DFT results

compound & symmetry & system & method & remark & result \\
\hline
Al$_{3}$As$_{2}$GaIn$_{2}$P$_{4}$ & Cm & - & HSE06 & - & mixing energy relative to In$_{5}$GaP$_{4}$As$_{2}$ and Al$_{5}$GaP$_{4}$As$_{2}$ in the Cm structure 11.14 meV atom⁻¹ \\
Al$_{3}$Sc$_{2}$Zn & P6$_{3}$/mmc & (10$\bar{1}$0) face, 9.2 Å thick & HISS & - & theoretical bandgap energy 0.00 eV \\
Pt$_{2}$Se$_{7}$TeZr$_{2}$ & P3m1 & - & OFR2 & - & electronic density of states near the Fermi level (within about 0.4 eV) 0.216 states/eV per atom \\
Ca3Sb2S4Te2 & R-3m & P substituting for S (next to 3 Ca and 3 Sb), 1 in 16 & LDA & doubtful: the moment doesn't fit the electron count, so bands are partly filled on this k-mesh & net spin magnetisation per cell 0.841 Bohr magnetons; maximum site-projected spin moment 0.221 Bohr magnetons \\
GaSe$_{2}$Y & R$\bar{3}$m & - & GLLB-SC & - & electron effective mass m* 0.59 m₀ \\
Br$_{2}$S$_{2}$Zr & P$\bar{1}$ & - & HISS & - & theoretical minimum vertical band gap 2.736 eV; hole eff. mass (directional harmonic avg.) 1.589 m₀ \\
Sr4Ca3Au2 & C2/m & (010) surface, 6.2 Å film & HISS & doubtful: it includes the strain energy of another functional's geometry & surface energy 0.47 J m⁻² \\
Ta$_{2}$TiW$_{4}$ & C2/m & (001) face, 21.3 Å thick & r2SCAN & - & mean NN distance 2.700 Å; distance between the top and bottom atomic planes of the slab 19.97 Å; minimum interatomic distance 2.531 Å \\
Ca$_{2}$Cl$_{2}$CuO$_{2}$ & I4/mmm & - & r2SCAN+D3(BJ) & - & electronic density of states near the Fermi level (within about 0.2 eV) 0.119 states/eV per atom \\
As$_{3}$CdCsZn$_{3}$ & Pmm2 & neutral vacancy on the Zn sublattice (site 3 of 3), 32-atom supercell, referenced to the pure elements & PET-OMat-S (machine-learned potential) & - & ΔE$_{f}$ 0.93 eV \\
Al$_{2}$Ga$_{3}$InN$_{6}$ & C2 & (100) face, 4.8 Å thick & optPBE-vdW & - & EA 4.53 eV \\
ReO3-type F$_{3}$Sc & - & Sn on the Sc site, 1-in-8 replacement & r2SCAN+rVV10 & - & net spin magnetisation per cell 1 Bohr magnetons; maximum site-projected spin moment 0.281 Bohr magnetons \\
Co$_{2}$Ni$_{8}$Zn & C2/m & (100) face, 18.2 Å thick & PBEsol & - & net spin moment 0.71 μB per atom \\
Al$_{5}$Mo & R$\bar{3}$c & Mg on the Mo site, 1-in-8 replacement & optB88-vdW & doubtful: it includes the strain energy of another functional's geometry & substitution energy E$_{sub}$ 2.45 eV \\
CdKLiO$_{2}$ & C2/m & - & HSE06 & - & shear modulus (VRH average) 21.90 GPa; polycrystalline Young's modulus (Hill) 57.90 GPa; Poisson's ratio from the Hill-averaged bulk and shear moduli 0.322; longitudinal sound speed in the polycrystalline material 4.502 km s⁻¹; shear sound speed (polycrystalline) 2.307 km s⁻¹; elastic-constant Debye temperature T$_{D}$ 309.4 K \\
MnNiO$_{6}$Sm$_{2}$ & P2$_{1}$/c & neutral Ni-on-Mn antisite defect, 40-atom supercell & PBEsol & doubtful & net spin magnetisation per cell 56.78 Bohr magnetons; maximum site-projected spin moment 5.008 Bohr magnetons \\